When the Mo-Mn-Al compound MoMn2Al in Fm-3m (-4.5% biaxial strain in the (001) plane, other dimensions held) is calculated with LAK (remark: doubtful), the magnetic moment is 1.32 Bohr magnetons per atom.